Relaxed structures from a DFT study of these cases:
- Sb on Si's site with added H near the interface of nitrided SiO2 on the polar faces of 4H-SiC
- Sb on Si's site near the interface of nitrided SiO2 on the polar faces of 4H-SiC

They can include metastable forms and reference structures, such as a clean host or a free molecule. Learned potentials proposed many of the starting structures, and made any amorphous part.

A periodic cell (C83H3N13O62SbSi121, charge -3), relaxed in r2SCAN:
283
Lattice="11.0972 0 0 -0.4268 11.089 0 -0.4669 -0.38 26.8402" pbc="T T T"
C 7.984 0.702 0.528
C 2.01 2.063 0.713
C 3.283 7.293 0.691
C 0.203 7.953 0.683
C 10.117 2.951 0.79
C 6.335 6.527 0.755
N 5.394 9.566 0.843
N 4.994 1.392 0.894
N 7.077 3.613 0.95
C 1.212 5.059 0.852
N 8.361 8.798 0.878
N 2.443 10.254 0.926
N 10.536 10.972 0.887
N 4.183 4.293 0.962
N 9.246 5.829 0.984
Si 7.084 10.027 1.249
Si 9.716 1.151 1.301
Si 6.679 1.895 1.346
Si 5.018 7.862 1.276
Si 1.989 8.553 1.327
Si 10.037 9.292 1.293
Si 1.567 0.325 1.365
Si 3.749 2.591 1.354
Si 0.748 3.34 1.419
Si 8.765 4.134 1.43
Si 5.837 4.787 1.43
Si 2.936 5.526 1.424
Si 8.047 7.086 1.401
Si 4.143 10.769 1.361
Si -0.163 6.25 1.464
C 1.573 0.385 3.24
C 9.674 1.139 3.203
C 6.702 1.867 3.231
C 3.708 2.598 3.245
C 4.989 7.782 3.192
C 1.989 8.503 3.22
C 10.12 9.241 3.198
C 7.126 10.039 3.174
C 4.141 10.741 3.241
C 0.739 3.341 3.284
C 8.823 4.096 3.29
C 5.85 4.84 3.29
C 2.875 5.572 3.286
C -0.129 6.297 3.308
C 7.968 7.062 3.268
Si 6.277 0.151 3.85
Si 3.707 9.019 3.849
Si 8.841 10.489 3.837
Si 3.285 0.874 3.87
Si 0.296 1.603 3.87
Si 8.4 2.364 3.862
Si 5.428 3.102 3.882
Si 2.455 3.837 3.901
Si 10.536 4.575 3.901
Si 7.553 5.337 3.906
Si 4.581 6.069 3.895
Si 1.584 6.792 3.883
Si 9.68 7.545 3.889
Si 6.704 8.308 3.853
Si 0.718 9.748 3.857
C 8.85 10.492 5.745
C 6.296 0.149 5.762
C 3.305 0.882 5.767
C 0.312 1.618 5.761
C 8.422 2.364 5.765
C 5.45 3.106 5.77
C 2.459 3.843 5.783
C 10.553 4.583 5.781
C 7.565 5.337 5.795
C 4.588 6.076 5.789
C 1.596 6.792 5.779
C 9.696 7.543 5.778
C 6.706 8.295 5.765
C 3.724 9.013 5.76
C 0.739 9.743 5.755
Si 1.592 0.379 6.378
Si 9.698 1.127 6.372
Si 6.72 1.87 6.4
Si 3.748 2.609 6.383
Si 0.736 3.35 6.378
Si 8.84 4.094 6.392
Si 5.86 4.835 6.412
Si 2.882 5.569 6.407
Si -0.121 6.313 6.396
Si 7.987 7.062 6.408
Si 5.004 7.798 6.411
Si 2.014 8.514 6.393
Si 10.126 9.263 6.39
Si 7.142 10.01 6.398
Si 4.162 10.743 6.386
C 1.592 0.376 8.267
C 9.684 1.124 8.252
C 6.709 1.873 8.303
C 3.756 2.615 8.252
C 0.724 3.359 8.25
C 8.828 4.1 8.273
C 5.85 4.833 8.308
C 2.878 5.567 8.298
C -0.132 6.318 8.283
C 7.982 7.058 8.309
C 4.994 7.791 8.316
C 2.005 8.504 8.282
C 10.121 9.259 8.279
C 7.133 10.006 8.306
C 4.161 10.741 8.279
Si 2.042 2.126 8.815
Si -0.135 -0.101 8.889
Si 7.989 0.642 8.935
Si 4.995 1.374 8.931
Si 10.1 2.849 8.854
Si 7.132 3.602 8.93
Si 4.146 4.328 8.945
Si 1.159 5.1 8.891
Si 9.267 5.817 8.925
Si 6.274 6.558 8.943
Si 0.297 8.037 8.934
Si 8.42 8.784 8.94
Si 2.46 10.218 8.896
Si 3.286 7.289 8.956
Si 5.424 9.512 8.953
C 2.083 2.262 10.62
C 10.088 2.85 10.715
C 2.553 10.104 10.742
C 10.851 -0.122 10.75
C 7.968 0.652 10.842
C 4.974 1.371 10.847
C 7.133 3.604 10.832
C 1.15 5.132 10.768
C 9.267 5.814 10.832
C 6.274 6.557 10.845
C 8.412 8.777 10.848
C 4.159 4.339 10.868
C 3.282 7.26 10.873
C 0.282 8.042 10.855
C 5.433 9.495 10.871
Si 0.726 3.367 11.179
Si 9.689 1.162 11.444
Si 8.862 4.075 11.434
Si 7.986 7.054 11.445
Si 6.682 1.881 11.452
Si 3.7 2.619 11.491
Si 5.866 4.836 11.477
Si 2.844 5.545 11.493
Si -0.126 6.307 11.484
Si 4.983 7.763 11.499
Si 1.993 8.487 11.501
Si 10.113 9.283 11.493
Si 7.129 10.011 11.47
Si 4.148 10.724 11.498
Sb 1.645 0.431 11.622
C 0.742 3.264 12.917
C 6.677 1.893 13.332
C 7.997 7.067 13.32
C 9.74 1.181 13.354
C 3.653 2.599 13.448
C 8.898 4.062 13.358
C 5.892 4.837 13.393
C 2.818 5.521 13.428
C -0.137 6.267 13.433
C 4.963 7.734 13.429
C 1.945 8.532 13.421
C 10.134 9.332 13.435
C 7.11 10.024 13.367
C 4.082 10.734 13.439
Si 8.419 2.364 13.925
Si 2.198 3.761 13.924
Si -0.37 4.397 13.888
Si 7.649 5.332 13.92
Si 6.243 0.17 13.98
Si 5.411 3.133 14.005
Si 4.545 5.974 14.05
Si 9.68 7.594 13.976
Si 6.695 8.276 13.981
Si 3.666 8.985 13.974
Si 8.824 10.566 13.958
Si 0.36 1.848 14.137
Si 1.549 6.734 14.086
Si 3.252 0.901 14.26
Si 0.704 9.811 14.289
C 1.49 0.486 14.445
C 0.706 3.459 15.238
H 6.711 8.264 15.465
O 8.448 2.206 15.578
O 7.9 5.431 15.553
O 3.482 8.847 15.608
O 8.625 10.73 15.612
N 6.398 0.422 15.732
O 4.554 5.695 15.705
N 9.505 7.718 15.708
O 3.809 1.022 15.818
N 5.48 3.148 15.777
N 1.614 6.67 15.895
N 0.746 9.241 15.975
Si 8.017 0.761 16.202
H 0.697 3.499 16.326
Si 5.23 1.523 16.368
Si 8.954 6.271 16.442
Si 2.15 8.289 16.352
Si 5.016 4.511 16.73
O 10.289 5.367 16.767
Si -0.622 8.653 16.794
Si 0.58 6.139 17.2
O 8.011 0.88 17.791
O 3.905 3.916 17.811
O 6.084 5.182 17.767
O 8.202 6.753 17.769
O -0.005 7.543 17.823
O 2.656 8.201 17.875
O 9.737 9.58 17.909
O 5.123 1.612 18
Si 6.857 6.357 18.544
O 1.141 5.542 18.64
Si 4.045 2.59 18.746
O 5.948 7.691 18.7
O 0.289 0.6 18.812
O 2.603 1.871 18.886
Si 10.011 10.434 19.241
Si 7.647 0.397 19.274
O 2.046 10.31 19.273
O 6.049 10.351 19.316
Si 2.488 8.758 19.361
Si 1.762 0.659 19.494
Si 5.547 8.855 19.75
O 9.019 -0.228 19.826
O 7.411 5.827 19.963
Si 0.67 6.318 20.027
O 3.959 8.792 20.033
O 7.399 1.736 20.142
O 10.125 6.199 20.136
O 1.452 7.765 20.13
O 4.563 2.863 20.247
O -0.371 9.784 20.584
Si 8.783 5.522 20.767
O 8.9 3.893 20.869
O 1.498 0.809 21.105
O 6.264 8.464 21.137
Si 7.893 2.709 21.349
O 1.16 5.595 21.402
Si 5.095 2.631 21.751
Si 0.237 10.679 21.817
O 6.523 3.39 21.904
O 5.414 1.082 22.135
O 8.556 6.137 22.232
O 7.639 10.412 22.177
O 8.627 1.84 22.501
Si 6.625 9.21 22.509
O 10.555 0.12 22.73
O 3.96 3.123 22.771
O 1.267 9.913 22.801
Si 8.993 0.343 23.011
Si 1.26 5.775 23.004
O 5.313 9.821 23.215
O 2.304 6.932 23.426
Si 5.287 0.247 23.524
Si 7.712 6.598 23.511
O 7.321 8.154 23.465
O 1.811 4.379 23.574
O 6.381 5.692 23.658
O -0.135 6.128 23.72
O 3.727 0.229 23.866
Si 3.163 3.662 24.063
Si 2.04 10.368 24.165
O 8.654 0.014 24.569
O 4.566 7.31 24.613
O 6.173 0.867 24.739
O 4.188 4.679 24.782
Si 5.279 5.867 24.825
O 8.618 6.523 24.819
Si 2.974 7.52 24.774
O 2.58 9.061 24.91
O 1.498 0.137 25.11
O 2.63 2.521 25.064
Si 10.113 6.045 25.108
O -0.068 2.146 25.183
O 8.273 2.369 25.323
O 9.981 4.458 25.428
Si 7.621 0.862 25.527
Si 1.401 1.651 25.699
Si 9.732 2.907 25.829
O 2.528 6.701 26.099
O -0.293 7.152 26.099
O 6.11 5.903 26.189
H 0.796 4.686 26.603

A periodic cell (C83H3N13O62SbSi121, charge -2, net moment 1 μB), relaxed in r2SCAN:
283
Lattice="11.0972 0 0 -0.4268 11.089 0 -0.4669 -0.38 26.8402" pbc="T T T"
C 7.986 0.705 0.529
C 2.015 2.064 0.713
C 3.284 7.294 0.69
C 0.204 7.955 0.681
C 10.121 2.951 0.79
C 6.337 6.527 0.754
N 5.399 9.568 0.847
N 4.997 1.391 0.9
C 1.214 5.062 0.852
N 8.367 8.796 0.879
N 2.447 10.256 0.929
N 10.539 10.975 0.887
N 7.084 3.615 0.954
N 4.186 4.294 0.962
N 9.246 5.833 0.989
Si 7.091 10.024 1.248
Si 9.721 1.148 1.298
Si 6.679 1.899 1.343
Si 5.022 7.862 1.274
Si 1.992 8.556 1.326
Si 10.041 9.295 1.29
Si 1.57 0.326 1.359
Si 3.752 2.595 1.353
Si 0.754 3.341 1.419
Si 8.769 4.139 1.426
Si 5.838 4.787 1.428
Si 2.939 5.525 1.421
Si 8.046 7.087 1.399
Si 4.145 10.768 1.357
Si -0.162 6.253 1.46
C 1.574 0.386 3.238
C 9.677 1.139 3.203
C 6.706 1.867 3.229
C 3.71 2.599 3.245
C 4.991 7.782 3.192
C 1.991 8.503 3.22
C 10.122 9.244 3.198
C 7.127 10.037 3.175
C 4.142 10.742 3.24
C 0.741 3.342 3.283
C 8.825 4.097 3.288
C 5.851 4.84 3.29
C 2.878 5.571 3.285
C -0.126 6.297 3.305
C 7.972 7.064 3.269
Si 8.837 10.49 3.836
Si 6.277 0.151 3.853
Si 3.285 0.875 3.873
Si 0.297 1.607 3.87
Si 8.401 2.364 3.868
Si 5.429 3.101 3.883
Si 2.453 3.836 3.9
Si 10.538 4.574 3.902
Si 7.553 5.337 3.908
Si 4.58 6.07 3.895
Si 1.585 6.792 3.887
Si 9.683 7.546 3.891
Si 6.702 8.308 3.853
Si 3.707 9.018 3.85
Si 0.719 9.747 3.857
C 8.84 10.489 5.744
C 6.287 0.147 5.762
C 3.296 0.88 5.767
C 0.303 1.615 5.76
C 8.413 2.362 5.766
C 5.442 3.104 5.769
C 2.45 3.841 5.782
C 10.544 4.582 5.78
C 7.557 5.335 5.794
C 4.581 6.073 5.788
C 1.588 6.79 5.779
C 9.688 7.541 5.778
C 6.697 8.292 5.766
C 3.715 9.011 5.76
C 0.73 9.742 5.755
Si 1.585 0.377 6.379
Si 9.69 1.124 6.374
Si 6.711 1.868 6.402
Si 3.741 2.607 6.382
Si 0.728 3.349 6.379
Si 8.833 4.093 6.393
Si 5.853 4.833 6.412
Si 2.875 5.567 6.407
Si -0.128 6.311 6.397
Si 7.98 7.06 6.409
Si 4.995 7.795 6.412
Si 2.006 8.512 6.395
Si 10.119 9.261 6.39
Si 7.133 10.009 6.399
Si 4.154 10.741 6.388
C 3.754 2.614 8.249
C 0.721 3.359 8.248
C 1.59 0.375 8.267
C 9.682 1.123 8.25
C 6.706 1.872 8.302
C 8.825 4.1 8.272
C 5.847 4.832 8.306
C 2.876 5.565 8.295
C -0.135 6.318 8.282
C 7.98 7.057 8.307
C 4.991 7.79 8.314
C 2.002 8.503 8.282
C 10.118 9.26 8.278
C 7.131 10.005 8.303
C 4.158 10.74 8.278
Si 2.042 2.127 8.814
Si -0.135 -0.101 8.889
Si 7.987 0.642 8.934
Si 4.992 1.373 8.93
Si 10.097 2.849 8.854
Si 7.129 3.601 8.93
Si 4.144 4.328 8.945
Si 1.158 5.1 8.89
Si 9.265 5.816 8.925
Si 6.272 6.558 8.943
Si 0.294 8.036 8.935
Si 8.417 8.783 8.941
Si 2.459 10.217 8.897
Si 3.283 7.287 8.956
Si 5.422 9.51 8.953
C 2.088 2.266 10.617
C 10.089 2.85 10.711
C 2.554 10.106 10.742
C 10.856 -0.122 10.754
C 7.97 0.652 10.839
C 4.974 1.371 10.846
C 7.134 3.605 10.831
C 1.151 5.134 10.764
C 9.267 5.814 10.831
C 6.276 6.556 10.843
C 8.414 8.778 10.847
C 4.161 4.341 10.866
C 3.282 7.26 10.871
C 0.283 8.042 10.854
C 5.435 9.495 10.867
Si 0.727 3.369 11.176
Si 9.689 1.164 11.445
Si 8.863 4.074 11.434
Si 7.985 7.055 11.446
Si 6.683 1.882 11.452
Si 3.703 2.625 11.49
Si 5.866 4.836 11.478
Si 2.845 5.544 11.493
Si -0.127 6.306 11.484
Si 4.984 7.762 11.501
Si 1.994 8.486 11.502
Si 10.113 9.282 11.495
Si 7.129 10.011 11.471
Si 4.15 10.722 11.498
Sb 1.64 0.435 11.613
C 0.737 3.262 12.912
C 6.675 1.893 13.329
C 7.994 7.065 13.319
C 9.737 1.181 13.35
C 3.651 2.597 13.445
C 8.895 4.061 13.355
C 5.89 4.836 13.392
C 2.816 5.52 13.426
C -0.139 6.266 13.43
C 4.961 7.735 13.427
C 1.942 8.53 13.417
C 10.131 9.33 13.432
C 7.106 10.024 13.366
C 4.078 10.735 13.435
Si 8.416 2.363 13.926
Si 2.192 3.759 13.918
Si -0.373 4.396 13.887
Si 7.647 5.331 13.925
Si 6.242 0.172 13.981
Si 5.411 3.132 14.007
Si 9.678 7.591 13.979
Si 6.692 8.275 13.982
Si 3.662 8.985 13.974
Si 8.821 10.565 13.96
Si 0.358 1.846 14.133
Si 4.542 5.974 14.051
Si 1.547 6.733 14.09
Si 3.251 0.9 14.268
Si 0.702 9.806 14.291
C 1.488 0.482 14.431
C 0.701 3.454 15.234
H 6.707 8.263 15.465
O 8.447 2.204 15.576
O 7.901 5.429 15.553
O 3.478 8.85 15.605
O 8.624 10.73 15.61
N 6.396 0.423 15.729
O 4.55 5.691 15.701
N 9.501 7.718 15.706
O 3.807 1.021 15.821
N 5.476 3.148 15.774
N 1.615 6.672 15.893
N 0.742 9.241 15.973
Si 8.015 0.76 16.205
H 0.692 3.494 16.322
Si 5.229 1.524 16.372
Si 8.955 6.269 16.445
Si 2.148 8.291 16.355
Si 5.016 4.512 16.733
O 10.294 5.366 16.756
Si -0.627 8.654 16.796
Si 0.581 6.139 17.202
O 8.008 0.882 17.791
O 3.904 3.916 17.81
O 6.086 5.184 17.764
O 8.207 6.747 17.772
O -0.006 7.543 17.819
O 2.656 8.201 17.874
O 9.732 9.581 17.908
O 5.125 1.615 18.001
Si 6.86 6.356 18.547
O 1.143 5.543 18.638
O 5.954 7.693 18.697
O 0.297 0.595 18.806
Si 4.046 2.593 18.75
O 2.607 1.871 18.888
Si 10.014 10.435 19.24
Si 7.649 0.399 19.278
O 2.053 10.309 19.275
O 6.054 10.351 19.318
Si 2.492 8.757 19.363
Si 1.766 0.657 19.495
Si 5.551 8.854 19.749
O 9.025 -0.218 19.827
O 7.413 5.827 19.966
Si 0.674 6.316 20.028
O 3.964 8.787 20.032
O 7.399 1.739 20.145
O 10.129 6.198 20.136
O 1.455 7.763 20.128
O 4.569 2.87 20.249
O -0.37 9.781 20.582
Si 8.788 5.521 20.767
O 8.905 3.893 20.869
O 1.498 0.807 21.105
O 6.268 8.461 21.137
Si 7.898 2.711 21.35
O 1.167 5.593 21.403
Si 5.1 2.634 21.751
Si 0.239 10.676 21.814
O 6.529 3.39 21.91
O 5.412 1.084 22.136
O 8.563 6.136 22.234
O 7.635 10.417 22.177
O 8.634 1.842 22.503
Si 6.626 9.211 22.506
O 10.558 0.113 22.734
O 3.968 3.126 22.775
O 1.269 9.91 22.802
Si 8.997 0.344 23.006
Si 1.269 5.773 23.003
O 5.313 9.82 23.216
O 2.317 6.926 23.428
Si 5.286 0.245 23.52
Si 7.717 6.604 23.507
O 7.325 8.158 23.465
O 1.815 4.378 23.583
O 6.385 5.698 23.661
O -0.124 6.132 23.723
O 3.728 0.227 23.874
Si 3.171 3.665 24.064
Si 2.04 10.365 24.163
O 8.659 0.02 24.57
O 4.572 7.316 24.637
O 6.17 0.865 24.742
O 4.193 4.683 24.79
Si 5.284 5.869 24.826
O 8.622 6.529 24.82
Si 2.978 7.521 24.776
O 2.574 9.059 24.919
O 1.5 0.137 25.114
O 2.641 2.525 25.072
Si 10.117 6.051 25.102
O -0.061 2.155 25.191
O 8.272 2.373 25.329
O 9.983 4.465 25.439
Si 7.621 0.865 25.515
Si 1.41 1.653 25.692
Si 9.734 2.912 25.823
O 2.528 6.701 26.104
O -0.29 7.153 26.103
O 6.12 5.899 26.194
H 0.796 4.688 26.603

A periodic cell (C83H3N13O62SbSi121, charge -1), relaxed in r2SCAN:
283
Lattice="11.0972 0 0 -0.4268 11.089 0 -0.4669 -0.38 26.8402" pbc="T T T"
C 7.985 0.712 0.531
C 2.022 2.068 0.71
C 6.337 6.529 0.749
C 3.284 7.297 0.685
C 0.206 7.96 0.677
C 10.126 2.95 0.788
N 5.002 1.387 0.908
C 1.212 5.068 0.852
N 8.372 8.796 0.874
N 5.403 9.575 0.854
N 2.447 10.26 0.929
N 10.54 10.981 0.885
N 7.09 3.62 0.955
N 4.19 4.295 0.96
N 9.246 5.836 0.992
Si 7.101 10.016 1.246
Si 9.726 1.145 1.301
Si 6.678 1.913 1.337
Si 5.024 7.864 1.276
Si 1.992 8.561 1.324
Si 10.043 9.299 1.288
Si 1.573 0.333 1.354
Si 3.755 2.599 1.355
Si 0.76 3.343 1.419
Si 8.771 4.148 1.421
Si 5.838 4.789 1.427
Si 2.942 5.524 1.419
Si 8.045 7.087 1.398
Si 4.136 10.768 1.353
Si -0.161 6.261 1.456
C 1.575 0.388 3.236
C 9.679 1.144 3.201
C 6.708 1.867 3.224
C 3.711 2.602 3.245
C 4.991 7.783 3.189
C 1.99 8.506 3.217
C 10.122 9.249 3.198
C 7.126 10.039 3.172
C 4.141 10.743 3.236
C 0.741 3.346 3.28
C 8.825 4.1 3.284
C 5.852 4.841 3.289
C 2.88 5.574 3.281
C -0.123 6.299 3.301
C 7.976 7.069 3.269
Si 8.833 10.498 3.838
Si 6.277 0.152 3.867
Si 3.284 0.879 3.88
Si 0.297 1.614 3.874
Si 8.402 2.366 3.879
Si 5.427 3.102 3.886
Si 2.451 3.84 3.903
Si 10.54 4.575 3.91
Si 7.552 5.341 3.916
Si 4.579 6.074 3.901
Si 1.587 6.793 3.897
Si 9.686 7.548 3.897
Si 6.696 8.309 3.856
Si 3.708 9.016 3.857
Si 0.719 9.749 3.864
C 8.833 10.491 5.741
C 6.28 0.15 5.763
C 3.289 0.883 5.767
C 0.296 1.617 5.758
C 8.405 2.366 5.767
C 5.437 3.107 5.767
C 2.445 3.844 5.781
C 10.537 4.586 5.78
C 7.552 5.338 5.794
C 4.575 6.075 5.788
C 1.582 6.793 5.78
C 9.683 7.545 5.777
C 6.691 8.295 5.764
C 3.708 9.014 5.76
C 0.723 9.745 5.754
Si 1.579 0.38 6.386
Si 9.684 1.127 6.38
Si 6.704 1.872 6.411
Si 3.736 2.61 6.388
Si 0.722 3.352 6.383
Si 8.827 4.097 6.401
Si 5.848 4.835 6.419
Si 2.87 5.569 6.414
Si -0.133 6.314 6.405
Si 7.975 7.063 6.415
Si 4.989 7.797 6.418
Si 2 8.515 6.402
Si 10.114 9.264 6.396
Si 7.127 10.011 6.404
Si 4.146 10.744 6.396
C 9.679 1.126 8.249
C 3.751 2.617 8.248
C 0.716 3.361 8.245
C 1.587 0.378 8.267
C 6.702 1.875 8.302
C 8.82 4.103 8.273
C 5.843 4.835 8.306
C 2.872 5.568 8.294
C -0.139 6.321 8.282
C 7.976 7.06 8.307
C 4.987 7.793 8.311
C 1.997 8.506 8.282
C 10.114 9.264 8.278
C 7.127 10.008 8.301
C 4.154 10.743 8.278
Si 2.038 2.132 8.818
Si -0.139 -0.098 8.894
Si 7.984 0.645 8.938
Si 4.987 1.376 8.935
Si 10.092 2.852 8.857
Si 7.125 3.604 8.936
Si 1.154 5.103 8.894
Si 9.261 5.819 8.931
Si 6.268 6.561 8.947
Si 0.29 8.039 8.94
Si 8.414 8.787 8.945
Si 2.456 10.219 8.903
Si 4.139 4.331 8.951
Si 3.279 7.291 8.96
Si 5.417 9.513 8.957
C 2.086 2.274 10.616
C 10.086 2.853 10.71
C 2.553 10.107 10.744
C 10.855 -0.118 10.757
C 7.967 0.655 10.838
C 4.971 1.374 10.845
C 7.131 3.608 10.831
C 1.148 5.138 10.764
C 9.264 5.817 10.832
C 6.273 6.559 10.843
C 8.411 8.781 10.847
C 4.159 4.345 10.866
C 3.279 7.262 10.87
C 0.279 8.045 10.854
C 5.433 9.498 10.866
Si 0.724 3.373 11.178
Si 9.686 1.167 11.449
Si 8.86 4.077 11.438
Si 7.982 7.058 11.45
Si 6.679 1.885 11.456
Si 3.701 2.629 11.493
Si 5.862 4.839 11.482
Si 2.843 5.546 11.497
Si -0.13 6.309 11.489
Si 4.981 7.764 11.505
Si 1.991 8.488 11.505
Si 10.11 9.285 11.499
Si 7.126 10.013 11.475
Si 4.148 10.725 11.5
Sb 1.639 0.442 11.617
C 0.733 3.265 12.912
C 6.671 1.895 13.329
C 7.991 7.068 13.319
C 9.732 1.183 13.35
C 3.648 2.599 13.443
C 8.891 4.064 13.356
C 5.887 4.839 13.392
C 2.813 5.522 13.426
C -0.142 6.268 13.431
C 4.957 7.738 13.427
C 1.939 8.532 13.416
C 10.126 9.332 13.431
C 7.103 10.026 13.366
C 4.076 10.738 13.432
Si 8.411 2.366 13.93
Si 2.188 3.761 13.919
Si -0.377 4.399 13.89
Si 7.644 5.334 13.928
Si 6.239 0.175 13.984
Si 5.408 3.134 14.01
Si 9.674 7.593 13.982
Si 6.689 8.277 13.985
Si 3.658 8.988 13.974
Si 8.817 10.568 13.962
Si 0.352 1.849 14.132
Si 4.539 5.976 14.054
Si 1.544 6.736 14.094
Si 3.252 0.903 14.266
Si 0.697 9.803 14.291
C 1.487 0.482 14.406
C 0.697 3.453 15.234
H 6.702 8.266 15.467
O 8.443 2.206 15.577
O 7.9 5.432 15.554
O 3.473 8.858 15.603
O 8.62 10.733 15.61
N 6.391 0.426 15.73
O 4.547 5.693 15.702
N 9.496 7.722 15.707
O 3.8 1.022 15.819
N 5.47 3.15 15.774
N 1.614 6.679 15.892
N 0.737 9.248 15.971
Si 8.011 0.762 16.209
H 0.688 3.491 16.322
Si 5.222 1.525 16.375
Si 8.955 6.271 16.447
Si 2.145 8.299 16.357
Si 5.014 4.515 16.737
O 10.297 5.369 16.75
Si -0.631 8.659 16.797
Si 0.581 6.144 17.201
O 8.004 0.882 17.794
O 3.902 3.919 17.812
O 6.087 5.186 17.763
O 8.211 6.745 17.776
O -0.007 7.548 17.817
O 2.652 8.214 17.875
O 9.729 9.586 17.909
O 5.117 1.615 18.002
Si 6.861 6.355 18.55
O 1.146 5.547 18.636
O 5.959 7.694 18.7
O 0.3 0.595 18.812
Si 4.044 2.597 18.754
O 2.605 1.878 18.904
Si 10.013 10.437 19.242
Si 7.649 0.4 19.283
O 2.058 10.315 19.292
O 6.055 10.352 19.328
Si 2.493 8.762 19.368
Si 1.766 0.661 19.505
O 9.027 -0.214 19.834
Si 5.552 8.853 19.751
O 7.415 5.824 19.969
Si 0.678 6.319 20.026
O 3.966 8.784 20.035
O 10.135 6.199 20.139
O 1.456 7.765 20.131
O 7.401 1.74 20.152
O 4.577 2.879 20.25
O -0.373 9.778 20.585
Si 8.792 5.523 20.766
O 8.911 3.896 20.879
O 1.492 0.807 21.117
O 6.265 8.458 21.143
Si 7.905 2.713 21.354
O 1.175 5.591 21.401
Si 5.107 2.637 21.75
Si 0.237 10.67 21.815
O 6.536 3.387 21.923
O 5.407 1.084 22.137
O 8.569 6.143 22.235
O 7.627 10.423 22.183
O 8.642 1.845 22.511
Si 6.622 9.212 22.508
O 10.56 0.1 22.747
O 3.977 3.131 22.779
O 1.267 9.903 22.807
Si 9 0.343 23.003
Si 1.28 5.772 22.996
O 5.311 9.819 23.226
O 2.333 6.921 23.429
Si 5.279 0.245 23.517
Si 7.721 6.612 23.502
O 7.324 8.165 23.474
O 1.818 4.379 23.591
O 6.389 5.705 23.663
O -0.111 6.137 23.725
O 3.725 0.225 23.884
Si 3.178 3.67 24.062
Si 2.037 10.36 24.163
O 8.661 0.027 24.575
O 6.16 0.869 24.747
O 4.578 7.323 24.668
O 4.196 4.688 24.799
Si 5.29 5.872 24.825
O 8.625 6.535 24.819
Si 2.981 7.522 24.776
O 2.566 9.056 24.932
O 1.501 0.135 25.122
O 2.652 2.53 25.08
Si 10.12 6.058 25.09
O -0.055 2.165 25.198
O 8.268 2.38 25.337
O 9.984 4.474 25.449
Si 7.613 0.871 25.5
Si 1.418 1.655 25.681
Si 9.733 2.918 25.813
O 2.527 6.699 26.107
O -0.288 7.157 26.105
O 6.13 5.892 26.197
H 0.793 4.694 26.602
